crystal  symmetry  case  theory  result
MgNi₂Al  #123  +0.75% [110] uniaxial strain  AM05  density of states within about 0.2 eV of the Fermi level 0.534 states/eV per atom; mean Fermi velocity 4.960 10⁵ m/s; energy relative to the unstrained cell 0.171 meV/atom; uniaxial stress, positive in tension 1.096 GPa
MgPd2Sb  Immm  -  GAM  density of states within about 0.4 eV of the Fermi level 0.320 states/eV per atom